amorphous SiO2 with 4.1 OH per nm², reaction O-H* + MoOCl4 → O-MoOCl3* + HCl, 1.45 nm² cell by HSE06-D3(BJ)//r2SCAN+rVV10 (remark: r2SCAN+rVV10 missed its lab check on barriers; one patch of a glass that a learned potential made; the slab has a lower form) => energy barrier with respect to the adsorbed state 0.56 eV, ΔE‡ relative to the separated reactants -0.41 eV